Computed values

formula; space group; theory; remark; calculated offset of the absorption onset above the band gap [eV]; lowest photon energy with direct absorption coefficient α_dir ≥ 10 μm⁻¹ [eV]; α at 589 nm (direct transitions only) [per μm]; theoretical maximum power conversion efficiency of a 0.5 μm thick solar cell from direct absorption [%]
Cs3Sm3ZrS8; R-3m; r²SCAN+rVV10 shifted to the HSE06 gap; 4f levels left out; 0.46; 3.43; 0.00; 3.6
BiPaS4; C2/m; r²SCAN+rVV10 shifted to the HSE06 gap; -; 0.55; 3.16; 0.00; 5.2
In2ZrSe3; P21/m; r²SCAN+rVV10 shifted to the HSE06 gap; -; 0.15; 1.70; 46; 7.3
MgV2O4; P1; r²SCAN+U shifted to the HSE06 gap; -; 0.41; 3.09; 0.00; 7.6
Cs2GeSe4; C2/m; r²SCAN+rVV10 shifted to the HSE06 gap; -; 0.13; 3.23; 0.00; 7.8
Rb2PbPuO6; R-3m; r²SCAN shifted to the HSE06 gap; -; 0.18; 1.30; 5.7; 22.9
CuGa2Se3I; Cm; r²SCAN+rVV10 shifted to the HSE06 gap; -; 0.34; 2.91; 2.5; 23.6
Ca3SiH2; Cmcm; r²SCAN shifted to the HSE06 gap; -; 0.46; 1.71; 52; 17.5
wurtz-stannite Ag2CdGeS4; -; r²SCAN shifted to the HSE06 gap; -; 0.18; 3.27; 2.4; 23.0
Cu2CoGaO4; P-3m1; r²SCAN+U shifted to the HSE06 gap; -; 0.58; 3.13; 0.00; 2.5
Li3Fe3O8; C2/m; r²SCAN+U shifted to the HSE06 gap; -; 0.59; 2.39; 1.2; 13.8
SrCaCdAsP; Cmc2_1; r²SCAN+rVV10 shifted to the HSE06 gap; -; 0.16; 2.53; 3.3; 25.1
CuCoPdO4; Imma; r²SCAN+U shifted to the HSE06 gap; -; 0.41; 1.60; 52; 20.9
SrYbI4; P2/m; r²SCAN shifted to the HSE06 gap + spin-orbit coupling; -; 0.01; 6.74; 0.00; 11.2
Tl3TbY2Te6; C2/m; r²SCAN+rVV10 shifted to the HSE06 gap; 4f levels left out; 1.38; 2.82; 0.097; 5.4
LaEuCuO4; I4mm; r²SCAN shifted to the HSE06 gap; -; 0.41; 3.33; 0.00; 5.9
Fe2OF3; Imma; r²SCAN+U shifted to the HSE06 gap; -; 1.64; 3.17; 0.00; 2.3
CsLiSbCl6; P312; r²SCAN+rVV10 shifted to the HSE06 gap; -; 0.09; 3.16; 0.00; 3.8
CsCl4F; C2/m; r²SCAN+rVV10 shifted to the HSE06 gap; -; 0.06; 3.92; 0.00; 0.1
AcHfIrO6; P312; r²SCAN shifted to the HSE06 gap; -; 0.00; 1.69; 3.6; 27.0
BaSrCdSb2; Cmc2_1; r²SCAN+rVV10 shifted to the HSE06 gap; -; 0.25; 2.13; 8.7; 23.1
Rb4Y3PuTe8; R-3m; r²SCAN+rVV10 shifted to the HSE06 gap; -; 0.47; 3.27; 0.17; 11.8
Hg2Cd3SeS4; I-4m2; r²SCAN+rVV10 shifted to the HSE06 gap; -; 0.03; 2.27; 8.9; 30.5
CaLaAgSe3; Cmcm; r²SCAN+rVV10 shifted to the HSE06 gap; -; 0.42; 3.23; 0.00; 9.3